{"formula": "gas-phase reaction TaF2Cl3 → TaF2Cl2 + Cl", "xc": "a collision-limit estimate on CCSD(T)//PBE0-D3(BJ)", "remark": "not checked against measurements", "log10(k∞,max/s⁻¹) at 200 °C": -24.9, "log10(k∞,max/s⁻¹) at 300 °C": -17.5, "log10(k∞,max/s⁻¹) at 400 °C": -12.2}
{"formula": "gas-phase reaction WOI4 → WOI3 + I", "xc": "a collision-limit estimate on ωB97M(2)//PBE0-D3(BJ)", "remark": "not checked against measurements", "log10(k∞,max/s⁻¹) at 200 °C": 4.2, "log10(k∞,max/s⁻¹) at 300 °C": 6.6, "log10(k∞,max/s⁻¹) at 400 °C": 8.2}